Computed values

We ran PBE+D3(BJ) on an ultrathin sheet of monoclinic HfSSe [C2/m, No. 12] (3 layers) and found that its energy of cleavage is 0.42 J/m2.
When an ultrathin sheet of monoclinic SnMoS4 (tin molybdenum sulfide) [Cm, No. 8] (2 layers) is calculated with DFT (LDA), the energy of cleavage is 0.45 J/m2.
We ran PBE+D3(BJ) on an ultrathin sheet of monoclinic GaNbS2Se2 [Pm, No. 6] (2 layers) and found that its energy of cleavage is 0.43 J/m2.
When an ultrathin sheet of hexagonal indium monotelluride [P6_3/mmc, No. 194] (3 layers) is calculated with r2SCAN+rVV10, the energy of cleavage is 0.23 J/m2.